With r2SCAN, we obtain for vacancy-mediated migration of Si in scandium trialuminide (space group Pm-3m, no. 221) (occupying the Al lattice site, associated with a missing Al atom) (remark: not checked against measurements; activation energies built on it missed their lab check) a migration barrier (in all three dimensions) of 1.19 eV and a top of the highest hop in which the guest moves (above the lowest guest-vacancy pair) of 1.05 eV.